DFT results

Si atom at the Cu/Ta$_2$N coincidence interface with Cu(111) parallel to Ta-terminated trigonal Ta$_2$N(0001), one solute per 0.72 nm² of interface, lattice-matched at 13:9 surface cells with a 13.9° twist, mismatch strain of -1.2% and -1.2% taken up by Ta$_2$N
functional: DFT-r2SCAN
remark: this method missed its lab check; an idealized interface, with no sites tried inside the Ta2N; the conductor would break within itself first
change in Griffith work of interfacial separation per solute atom (Rice-Wang, negative if embrittling), solute on the Ta$_2$N fracture surface: 0.07 eV
ΔW$_{sep}$ (solute on the Ta$_2$N fracture surface): 0.02 J/m2

Si at the symmetric [1$\bar{2}$10] tilt grain boundary with (20$\bar{2}$1) boundary plane in hcp Ru, solute concentration at the boundary of 1 atom/0.72 nm²
functional: DFT-r2SCAN
remark: only its sign was checked against measurements; the host has moments that may be an artifact
Δ(2γ_int) per solute atom in the Rice-Wang model, solute at its most stable site on either fracture surface (negative = embrittling): -0.92 eV
Δ(2γ_int), solute at its most stable site on either fracture surface: -0.21 J/m2

Sb replacing Si at the (011) twin boundary in C54-phase TiSi$_2$, one solute atom per 1.13 nm², Miller indices for the setting with short a, intermediate b and long c
functional: RPBE
remark: not checked against measurements
Δ(2γ_int) per solute atom in the Rice-Wang model, solute at its most stable site on either fracture surface (negative = embrittling): -1.76 eV

interstitial O at the Σ3 (112)[1-10] symmetric tilt grain boundary in CsCl-type RhAl, one solute atom per 0.87 nm²
functional: DFT-PBEsol
remark: not checked against measurements
Δ(2γ_int) per solute atom in the Rice-Wang model, solute at its most stable site on either fracture surface (negative = embrittling): -1.64 eV

Al substituting for Si at the coincidence interface of B20 CoSi(001) with Ti-terminated TiN(111), one solute atom per 1.15 nm², matched at 6:15 surface cells, rotated by 0°, TiN strained by 1.5% and -2.4%
functional: RPBE
remark: the same calculation in r2SCAN missed its lab check; an idealized interface, with no sites tried inside the TiN; the interface was relaxed in a higher electronic state; the conductor would break within itself first
change in Griffith work of interfacial separation per solute atom (Rice-Wang, negative if embrittling), solute on the CoSi fracture surface: 0.17 eV

S at the coincidence interface of Cu(111) with C-terminated 3C-SiC(-1-1-1), one solute atom per 0.72 nm², matched at 13:9 surface cells, rotated by 13.9°, SiC strained by -1.4% and -1.4%
functional: RPBE
remark: the same calculation in r2SCAN missed its lab check; an idealized interface, with no sites tried inside the SiC; includes a transfer of charge that parted faces wouldn't have
change in Griffith work of interfacial separation per solute atom (Rice-Wang, negative if embrittling), solute on the SiC fracture surface: -0.59 eV

nitrogen at the coincidence-lattice interface of copper (111) with the (0001) face of β-phase Si$_3$N$_4$, one solute per 0.50 nm² of interface, lattice-matched at 9:1 surface cells with a 0° twist, mismatch strain of -0.3% and -0.3% taken up by Si$_3$N$_4$
functional: DFT-PBEsol
remark: the same calculation in r2SCAN missed its lab check; an idealized interface, with no sites tried inside the Si3N4; the conductor would break within itself first; the fracture surfaces are metastable
Rice-Wang change in cleavage work per impurity atom (negative when embrittling), impurity left on the Cu side of the cleaved interface: 0.35 eV

Zn at the coincidence interface between Cu(111) and bcc Ta(110), 0.78 nm² of interface per solute atom, supercell with 14:10 surface cells, rotation angle 10.2°, in-plane strains in Ta of 3.1% and -2.7%
functional: DFT-PBEsol
remark: the same calculation in r2SCAN missed its lab check; an idealized interface, with no sites tried inside the Ta; the conductor would break within itself first
Rice-Wang change in cleavage work per impurity atom (negative when embrittling), impurity left on the Ta side of the cleaved interface: 0.16 eV

Mn substituting for Co at the coincidence interface of Si-terminated CoSi2(111) with β-Si3N4(0001), one solute per 0.49 nm² of interface, lattice-matched at 4:1 surface cells with a 0° twist, mismatch strain of -1.2% and -1.2% taken up by Si$_3$N$_4$
functional: DFT-PBEsol
remark: the same calculation in r2SCAN missed its lab check; an idealized interface, with no sites tried inside the Si3N4; the fracture surfaces are metastable
change in Griffith work of interfacial separation per solute atom (Rice-Wang, negative if embrittling), solute on the CoSi$_2$ fracture surface: 0.39 eV

F at the Σ17 (530)[001] symmetric tilt boundary in bcc Mo, solute concentration at the boundary of 1 atom/0.87 nm²
functional: RPBE
remark: only its sign in r2SCAN was checked against measurements
Δ(2γ_int) per solute atom in the Rice-Wang model, solute at its most stable site on either fracture surface (negative = embrittling): -3.49 eV

Cu solute atom at the [001] symmetric tilt Σ5 (310) grain boundary in face-centred cubic Ir, solute concentration at the boundary of 1 atom/0.94 nm²
functional: DFT-r2SCAN
remark: only its sign was checked against measurements
Δ(2γ_int) per solute atom in the Rice-Wang model, solute in the as-cleaved position (negative = embrittling): -0.31 eV
solute-induced change in work of separation, without solute migration to a more stable surface site: -0.05 J/m2

S solute at the Σ3 (111)[1$\bar{1}$0] STGB in fcc Rh, solute concentration at the boundary of 1 atom/0.75 nm²
functional: RPBE
remark: only its sign in r2SCAN was checked against measurements
Δ(2γ_int) per solute atom in the Rice-Wang model, solute at its most stable site on either fracture surface (negative = embrittling): -3.25 eV